Simulation summary

RuCu$_4$Au$_4$ (space group #139) | r2SCAN+rVV10 | mean density of states in a window of roughly ±0.2 eV centred on E$_F$ 0.570 states/eV per atom | spin polarisation near the Fermi level -46.76 % | largest local spin magnetic moment μ$_{spin}$ 1.335 μB